According to LAK on r2SCAN geometries, AlSb (F-43m) at 6.25% Mg occupancy of the Al site (1.1×10²¹ Mg atoms per cm³) (periodic array of neutral dopants, at the undoped r2SCAN+rVV10 lattice, no spin-orbit coupling) (remark: the same calculation in HSE06 missed its lab check) has a hole optical mass of 0.474 m₀ and an intraband plasma frequency of 1.76 eV.
At the r2SCAN level, BP (F-43m) with Ge replacing 1.56% of the P atoms (6.7×10²⁰ cm⁻³) (periodic array of neutral dopants, at the undoped r2SCAN lattice, no spin-orbit coupling) (remark: the same calculation in HSE06 missed its lab check) shows a hole optical mass of 0.419 m₀ and an intraband plasma frequency of 1.48 eV.
According to r2SCAN, InAlP2 (P-4m2) with C on 3.12% of the P sites (6.8×10²⁰ cm⁻³) (ordered alloy, periodic array of neutral dopants, at the undoped r2SCAN lattice, no spin-orbit coupling) (remark: the same calculation in HSE06 missed its lab check) has a hole optical mass of 0.683 m₀ and an intraband plasma frequency of 1.17 eV.
According to HSE06 on r2SCAN geometries, BP (F-43m) at 6.25% C occupancy of the P site (2.7×10²¹ C atoms per cm³) (periodic array of neutral dopants, at the undoped r2SCAN lattice, no spin-orbit coupling) (remark: this method missed its lab check) has a hole optical mass of 0.435 m₀ and an intraband plasma frequency of 2.91 eV.